[r2SCAN on HSE06 geometries] wurtzite AlN in P63mc, Hf on Al's site next to Y on Al's site, charge 0, spin 1/2, about C1 symmetry, nucleus: Al with 4 N at 1.88 to 1.89 Å, 5.31 Å from the atom with the most spin: e²qQ/h of ²⁷Al = 1.73 MHz, atomic spin population (Voronoi partitioning) = 0.007 electrons